Calculated properties

Task: estimate the HSEsol result for monoclinic Cu2GeS3 in Cc.
Answer: bulk modulus 85 GPa